DFT results

crystal	symmetry	system	theory	remark	result	experimental value
tantalum phosphide (Ta3P5)	#63	-	PET-MAD-S 1.6 (machine-learned potential)	without LO-TO splitting	ω_max(Γ) 446 1/cm	-
indium gallium aluminum arsenide (InGa2AlAs4)	#160	-	DFT-PBEsol	without LO-TO splitting	ω_max(Γ) 360 1/cm	-
Ir3NiSi2	P-4m2	-	PET-OMat-S (machine-learned potential)	-	formation energy per atom -0.48 eV atom⁻¹	-
Sr2AlNbO6	Fm-3m	+4.5% uniaxial strain along [111]	DFT-PBEsol	-	mean high-frequency relative permittivity 4.658; polarization-averaged long-wavelength refractive index 2.158; ne − no 0.031	-
Cd4Zn2Se2Te3S	#1	+1% isotropic strain within the (100) plane	Stillinger-Weber (force field)	without LO-TO splitting	ω_max(Γ) 391 1/cm	-
intermetallic ScPdIn5	#123	-	DFT-PBEsol	-	electronic DOS in a window of about ±0.2 eV centered on the Fermi energy 0.398 states/eV per atom; Hill-averaged shear modulus GH 28.09 GPa; Young's modulus E in the Hill approximation 74.90 GPa; elastic stiffness coefficient c11 125.9 GPa; elastic stiffness coefficient c12 36.80 GPa; elastic stiffness coefficient c13 57.15 GPa	-
Sc4Au3In	R-3m	at 3 GPa	HISS	-	electronic DOS in a window of about ±0.2 eV centered on the Fermi energy 0.437 states/eV per atom	-
Cs2HfF6	P-3m1	-	DD-r2SCANH	-	theoretical lowest direct bandgap 12.73 eV	-
Zn2InGa	P4/mmm	-	DFT (LDA)	doubtful	Fermi-surface average of vF 11.34 10⁵ m/s	-
YScSn2	Pm	-	MS-B86bl	-	electronic DOS in a window of about ±0.4 eV centered on the Fermi energy 0.567 states/eV per atom	-
intermetallic LaCoIn5	#123	-	optB86b-vdW	-	formation energy per atom -0.30 eV atom⁻¹	-
cesium zinc arsenide (CsZnAs)	#194	-	MS2	doubtful	CBM effective mass 0.07 m_e	-
barium zirconate (BaZrO3)	#140	under +3% shear between [110] and [001]	r2SCAN+D3(BJ)-ATM	-	low-frequency dielectric constant 48.6	unstrained BaZrO3 (Pm-3m): static permittivity = 43 (ceramic, at 1 MHz)
silver lanthanum arsenide (Ag2LaAs2)	#164	-	SevenNet-l3i5 (machine-learned potential)	-	K0 65 GPa	-
Sc2RuNi	P4/mmm	-	AM05	without LO-TO splitting	ω_max(Γ) 323 1/cm	-
intermetallic TaPt	#51	-	DFT-r2SCAN	-	electronic DOS in a window of about ±0.2 eV centered on the Fermi energy 0.765 states/eV per atom; Fermi-surface average of vF 4.084 10⁵ m/s; unscreened plasma energy averaged over polarisation directions 5.377 eV; bulk resistivity × MFP, directional mean 9.462 10⁻¹⁶ Ω m²	-
lanthanum yttrium sulfide (La3YS6)	#156	-1% isotropic strain within the (11-20) plane	PET-OMAD-S (machine-learned potential)	-	volume 25.0 Å^3/atom	-
LaCu4Zn2	I4/mmm	-	r2SCAN+rVV10	-	theoretical VBM–CBM gap 0.00 eV	-
BiSO3F	#11	-	DFT-HSE06	-	wavenumber of the lowest-lying optical phonon at the Brillouin zone centre (negative if imaginary) 41.95 1/cm	-
intermetallic Ba3Sr	#65	-	DFT-HSE06	doubtful	Fermi-surface average of vF 2.874 10⁵ m/s	-
Cu3SbS2Te2	Cmm2	on the lattice of Cu3VS2Te2	DFT-r2SCAN	-	mean NN distance 2.454 Å; mean bond length between the Sb site and its 2 nearest neighbours 2.480 Å	-
Cu2HgSnS4	I-42m	-2.4% uniaxial strain along [100]	DFT-r2SCAN	-	wavenumber of the lowest-lying optical phonon at the Brillouin zone centre (negative if imaginary) 43.03 1/cm	-
Rb2H2S	C2/c	-	DFT-PBEsol	-	wavenumber of the lowest-lying optical phonon at the Brillouin zone centre (negative if imaginary) -116.9 1/cm; mean high-frequency relative permittivity 3.489; polarization-averaged long-wavelength refractive index 1.868	-
Ga3AlPBi3	#38	-	PET-OMat-S (machine-learned potential)	-	wavenumber of the lowest-lying optical phonon at the Brillouin zone centre (negative if imaginary) 21.46 1/cm	-